Computed values

At the r2SCAN level, MnCoLiAu6 [Cm] shows a D_calc of 14.82 g/cm³, an average nearest-neighbor distance of 2.708 Å, a length of lattice vector a of 8.754 Å, a lattice constant b of 4.070 Å, a lattice parameter c of 8.476 Å and a cell angle beta (conventional cell) of 104.8 degrees.
According to r2SCAN, In [I4/mmm] has a D_calc of 7.239 g/cm³. As measured, In (I4/mmm) has a density of 7.3 g/cm³ (face-centred tetragonal, 293.2 K).
At the PBEsol level, Zn2CdHgSe4 [I-42m] shows a D_calc of 6.242 g/cm³, an average nearest-neighbor distance of 2.501 Å, a length of lattice vector a of 5.836 Å, a lattice parameter c of 11.87 Å and an average nearest-neighbor distance at the 4-coordinate Zn site of 2.457 Å.
At the r2SCAN level, Hg2SSe [R3m] (R3m order with 38% unlike pairs) shows a D_calc of 7.623 g/cm³, an average nearest-neighbor distance of 2.602 Å, a length of lattice vector a of 4.286 Å and a lattice parameter c of 84.16 Å.
According to PBEsol, In4AlP4Sb [Imm2] has a D_calc of 4.694 g/cm³, an average nearest-neighbor distance of 2.533 Å, a length of lattice vector a of 4.190 Å, a lattice constant b of 4.190 Å, a lattice parameter c of 29.50 Å and an average nearest-neighbor distance at the 4-coordinate P site of 2.521 Å.
At the r2SCAN level, BaP [P-6m2] shows a D_calc of 4.119 g/cm³, an average nearest-neighbor distance of 2.827 Å, a length of lattice vector a of 5.082 Å, a lattice parameter c of 6.068 Å and a P-site bond distance averaged over the first neighbor shell of 2.337 Å.
At the HSE06+D3 level, OsO4 (osmium tetroxide) [I-42m] shows a D_calc of 4.769 g/cm³, an average nearest-neighbor distance of 1.701 Å, a length of lattice vector a of 4.673 Å, a lattice parameter c of 8.108 Å and an average nearest-neighbor distance at the 4-coordinate Os site of 1.701 Å. In the lab, OsO4 (monoclinic, C2/c) shows a density of 4.906 g/cm³ (295 K).
At the r²SCAN+D3(BJ) level, C4H5N3Se5 [P-1] shows a D_calc of 3.024 g/cm³, an average nearest-neighbor distance of 1.412 Å, a length of lattice vector a of 7.291 Å, a lattice constant b of 8.194 Å, a lattice parameter c of 9.965 Å and a Se-site bond distance averaged over the first neighbor shell of 1.673 Å.
According to r2SCAN, Hf4MnPd3 [P4/mmm] has a D_calc of 12.97 g/cm³, an average nearest-neighbor distance of 2.813 Å, a length of lattice vector a of 3.221 Å, a lattice parameter c of 13.42 Å and a Hf-site bond distance averaged over the first neighbor shell of 2.963 Å.
At the r2SCAN level, Ga4PAsBiSb [Pm] shows a D_calc of 5.753 g/cm³, an average nearest-neighbor distance of 2.484 Å, a length of lattice vector a of 7.224 Å, a lattice constant b of 4.179 Å, a lattice parameter c of 13.90 Å and a cell angle beta (conventional cell) of 100.1 degrees.
According to r2SCAN, NiAg6Al [P4/mmm] has a D_calc of 9.486 g/cm³, an average nearest-neighbor distance of 2.806 Å, a length of lattice vector a of 4.012 Å, a lattice parameter c of 7.970 Å and an average nearest-neighbor distance at the 12-coordinate Ag site of 2.831 Å.
At the PBEsol level, Cu2NCl [P-6m2] shows a D_calc of 4.747 g/cm³, an average nearest-neighbor distance of 2.006 Å, a length of lattice vector a of 3.405 Å, a lattice parameter c of 18.45 Å and a Cl-site bond distance averaged over the first neighbor shell of 2.113 Å.